1. Ga₃AgAs₂Te₂ (No. 115), (001) face: r2SCAN+rVV10 surface energy 0.5 J/m^2
2. NiNdO₃ (No. 62), (100) face: r²SCAN surface energy 1.5 J/m^2